DFT results

m-hafnium dioxide, (H(i)–Ca(Hf)) defect complex, net spin moment: 1 μB for charge 0, 0 μB for charge -1
functional: HSE06 hybrid DFT
remark: one charge is never the lowest (negative U)
mass-weighted displacement ΔQ between charge states 0 and -1: 3.39 amu^½ Å
maximum displacement of any atom between the q = 0 and q = -1 geometries: 0.28 angstrom

elemental silicon, C(i), net spin moment: 0 μB for charge 0, 1 μB for charge -1
functional: DD-r²SCAN
mass-weighted displacement ΔQ between charge states 0 and -1: 1.67 amu^½ Å
maximum displacement of any atom between the q = 0 and q = -1 geometries: 0.29 angstrom